Computed values

| crystal | case | theory | remark | result |
|---|---|---|---|---|
| Ru substituting for Al at the (211) twin boundary in θ-CuAl2 | substituting for Al 0.6 Å from the boundary plane, one solute atom per 0.74 nm² | r²SCAN | not checked against measurements | E_seg vs. substitutional solute in bulk CuAl2 (E_seg < 0: segregation favored) -1.12 eV |
| P substituting for Al at the coincidence interface of Al-terminated θ-CuAl2(001) with TiN(001) | one solute atom per 0.72 nm², matched at 1:4 surface cells, rotated by 0°, TiN strained by 0.3% and 0.3% | GGA-PBEsol | not checked against measurements; an idealized interface, with no sites tried inside the TiN; the solute relaxes over 1 Å off that site | impurity segregation energy at the most favourable site with respect to a substitutional lattice site in bulk CuAl2 (negative = exothermic) -0.17 eV |
| Al substituting for Cu at the metastable form of the coincidence interface of Al-terminated θ-CuAl2(001) with Ta-terminated WC-type TaN(0001) | one antisite atom per 1.08 nm², matched at 3:15 surface cells, rotated by 15°, TaN strained by 0.1% and -3.7% | r²SCAN | not checked against measurements; an idealized interface, with no sites tried inside the TaN; the clean interface may be only metastable | impurity segregation energy at the most favourable site with respect to a substitutional lattice site in bulk CuAl2 (negative = exothermic) -1.08 eV |
| S substituting for Al at the coincidence interface of Al-terminated θ-CuAl2(001) with O-terminated α-quartz SiO2(0001) | substituting for Al 1.3 Å from the interface plane, one solute atom per 1.08 nm², matched at 3:5 surface cells, rotated by 15°, SiO2 strained by 3.5% and -0.4% | r²SCAN | not checked against measurements; an idealized interface, with no sites tried inside the SiO2; the partner has distorted; the solute relaxes over 1 Å off that site | E_seg vs. substitutional solute in bulk CuAl2 (E_seg < 0: segregation favored) -1.08 eV |